First-principles data

PET-OMat-S (machine-learned potential) run on Ir12Co2Ni [I4/m, tetragonal] finished: enthalpy of formation = 0.00 eV atom⁻¹
HSE06 run on RhInBi [F-43m] (remark: doubtful: it includes the strain energy of another functional's geometry) finished: enthalpy of formation = -0.38 eV atom⁻¹
r²SCAN+D3(BJ) run on MoSSe [Pmma] finished: enthalpy of formation = -0.90 eV atom⁻¹
MS2 run on TiTeSe4O12 [P-1, triclinic] (remark: doubtful: it includes the strain energy of another functional's geometry) finished: enthalpy of formation = -1.17 eV atom⁻¹
GGA-PBEsol run on V12ZnHg3N2 [I4mm] finished: enthalpy of formation = -0.28 eV atom⁻¹
GGA-PBEsol run on Zr4TiIn3 [I4/mmm, tetragonal] finished: enthalpy of formation = -0.31 eV atom⁻¹
SevenNet-l3i5 (machine-learned potential) run on Pb2HgO2Cl2 [C2/m, monoclinic] finished: enthalpy of formation = -1.00 eV atom⁻¹
LDA run on Ti6ZnAs2 [P-62m, hexagonal] (remark: doubtful: it includes the strain energy of another functional's geometry) finished: enthalpy of formation = -0.64 eV atom⁻¹
PET-MAD-S 1.6 (machine-learned potential) run on SnGeSi8 [Cm] finished: enthalpy of formation = 0.05 eV atom⁻¹
PET-MAD-S 1.6+D3(BJ) (machine-learned potential) run on InSiS3 [P-31m] finished: enthalpy of formation = -0.82 eV atom⁻¹
GGA-PBEsol run on NiPtTe10 [C2/m, monoclinic] finished: enthalpy of formation = -0.13 eV atom⁻¹
PET-OMat-S (machine-learned potential) run on Pt2Cu [Cmcm, orthorhombic] finished: enthalpy of formation = -0.11 eV atom⁻¹